First-principles data

Calculations on the indium gallium scandium oxide InGaSc2O6 (Cm) with PBE yield a mean distance from Sc to its 4 nearest neighbours of 2.078 Å.
Calculations on Ga4Sc3AlP8 (Fmm2) with PBEsol yield a mean distance from Sc to its 4 nearest neighbours of 2.529 Å.